First-principles data

CaCo2Ga2 (I4/mmm) by r2SCAN -> unscreened plasma energy of the conduction electrons 1.74 eV, lowest of the three principal unscreened plasma energies 0.77 eV, lowest-energy plasmon 13.97 eV, localised surface plasmon Q factor (−ε_1/ε_2) for 633 nm light 0.13, solar absorptivity of the opaque material 42 %, visible transmittance T_vis at a film thickness of 10 nm 25 %